Simulation summary

crystal & space group & method & remark & result \\
\hline
KAlSe2 & I-42d & r²SCAN & - & ε$_{s}$ 8.7 \\
rhombohedral InAg$_{2}$NaCl$_{6}$ & R3, #146 & PBEsol & doubtful & direction-averaged hole mass m$_{h}$ (harmonic mean) 2.096 mₑ \\
monoclinic HfSnK$_{2}$Se$_{4}$ & P2/m, #10 & HSE06 & - & calculated band gap 0.62 eV \\
tetragonal Au$_{8}$Ni & I4/mmm, #139 & SOGGA & - & electronic density of states near the Fermi level (within about 0.2 eV) 0.381 states/eV per atom \\